DFT results

When NbN (phase not stated) is measured, the band gap is 0 eV (a metal, no gap).
Task: estimate the PBEsol+DMFT result for delta′-NbN.
Answer: calculated band gap 0.0 eV